First-principles data

N_3≡Ge configuration, Ge substituting for the dangling-bond Ga, near the interface of SiO2 on the polar Al0.25Ga0.75N faces, in Al0.25Ga0.75N, 0.6 Å from the metal-polar Al0.25Ga0.75N(0001)/SiO2 interface (no. 1) | r²SCAN (remark: one site in one model; includes a wider rearrangement of the stack; not checked against measurements) | passivation reaction energy (negative if exothermic) exchanging atoms with Ge and α-Ga (Fermi level at mid-gap of Al0.25Ga0.75N) 0.88 eV